PBEsol gives rhombohedral Al5PAs4 (R3m) (remark: without LO-TO splitting) a highest Γ-point phonon frequency of 434 cm-1.